Simulation summary

Within HISS, a Si dangling bond (backed by two O and one Ge) near the interface of SiO2 on Ge(001) (1.1 Å into the amorphous SiO2 from interface 2, total charge +1, reaction: Si-H + H on an anion → bare Si + H2) (remark: one path at one site in one model; the bonds that change differ from those named; the reactants have a lower arrangement; the same calculation in HSE06 missed its lab check) is found to have an E_IS − [E(DB⁰) + E(H₂, gas) + E(h⁺ at Ge VBM)] of -0.90 eV.